Calculated properties

According to MACE-MPA-0 (machine-learned potential), a gallium dopant on a silicon site (Ga_Si) in LaRhSi [#198] (substitution level 1/8) has a substitutional energy of 0.71 eV. At the PBEsol level, In substituting for Hg (site 1 of 3) in Ag4Hg3Sn2Se9 [P1] (1 in 6) shows a substitutional energy of -0.64 eV. At the optB88-vdW level, a germanium dopant on a silicon site (Ge_Si) (9-fold site) in BaRh6Si4 [#187] (substitution level 1/12) (remark: doubtful: it includes the strain energy of another functional's geometry) shows a substitutional energy of 1.02 eV. At the PBEsol level, a zirconium dopant on a ruthenium site (Zr_Ru) in RuAl2 [#139] (substitution level 1/9) (remark: doubtful) shows a substitutional energy of 3.13 eV.